Computed values

A neutral V(Cu) center in Cu2CaP2 [I4/mmm, no. 139] (25-atom cell) was studied in N12, where its average DOS within approximately ±0.4 eV of the Fermi level equals 0.214 states/eV per atom.
A Sc(Hf) center in Al5NiHf [P4/mmm, no. 123] (1 in 4) was studied in HISS, where its average DOS within approximately ±0.4 eV of the Fermi level equals 0.263 states/eV per atom.